Within Boltzmann transport in two models of scattering (r2SCAN's bands fitted to HSE06's, with spin-orbit coupling), Y2Al2C3 (space group R-3m) (temperature: 600, bands: hse06, doping: 20) is found to have a two-signed thermopower at 600 K of -44 μV K⁻¹.

Within Boltzmann transport in two models of scattering (r2SCAN's bands fitted to HSE06's, with spin-orbit coupling), ZrTeS (space group C2/m) (temperature: 600, bands: hse06, doping: 20) is found to have a two-signed thermopower at 600 K of 0.0 μV K⁻¹.

Within Boltzmann transport in two models of scattering (r2SCAN's bands fitted to HSE06's, with spin-orbit coupling), Sc$_{2}$WB$_{6}$ (space group R$\bar{3}$m) (temperature: 600, bands: hse06, doping: 20) is found to have a two-signed thermopower at 600 K of -30 μV K⁻¹.

Within Boltzmann transport in two models of scattering (r2SCAN's bands fitted to HSE06's, with spin-orbit coupling), CaPbSnTe$_{3}$ (space group I4mm) (temperature: 600, bands: hse06, doping: 19) is found to have a two-signed thermopower at 600 K of -18 μV K⁻¹.

ScWB$_{4}$ (space group P2/m) (temperature: 600, bands: hse06, doping: 20) was studied in Boltzmann transport in two models of scattering (r2SCAN's bands fitted to HSE06's, with spin-orbit coupling), where its two-signed thermopower at 600 K equals -38 μV K⁻¹.

Within Boltzmann transport in two models of scattering (r2SCAN's bands fitted to HSE06's, with spin-orbit coupling), tungsten tetraboride (space group P6$_{3}$/mmc) (temperature: 600, bands: hse06, doping: 20) is found to have a two-signed thermopower at 600 K of 0.0 μV K⁻¹.

Within Boltzmann transport in two models of scattering (r2SCAN's bands fitted to HSE06's, with spin-orbit coupling), β-MoGe2 (space group I4/mmm) is found to have a two-signed thermopower at 600 K of 11 μV K⁻¹.

CsNaSn$_{2}$Sb$_{2}$ (space group P3m1) (temperature: 600, bands: hse06, doping: 19) was studied in Boltzmann transport in two models of scattering (r2SCAN's bands fitted to HSE06's, with spin-orbit coupling), where its two-signed thermopower at 600 K equals 0.0 μV K⁻¹.

Within Boltzmann transport in two models of scattering (r2SCAN's bands fitted to HSE06's, with spin-orbit coupling), dibismuth tritelluride (space group Fddd) (temperature: 600, bands: hse06, doping: 19) is found to have a two-signed thermopower at 600 K of -122 μV K⁻¹.